First-principles data

- Nb2RhAl3 [No. 194]: SCAN (remark: doubtful: the average over energy may be far from the value at the Fermi level itself, and can even change the other way) density of states within about 0.4 eV of the Fermi energy 0.519 states/eV per atom
- ZrWMoN2 [No. 9], (010) slab, 7.8 Å thin film: TM E_vac − E_F 3.40 eV
- SrMg2Pt [Cmcm], (001) surface, 16.2 Å film: PBEsol surface energy 0.79 J m-2
- Fr4AuBr3 [No. 65], Zn at the Au position, 1 out of 4: PBEsol total spin magnetic moment of the cell 1 μB, maximum spin magnetic moment on a single atom 0.292 μB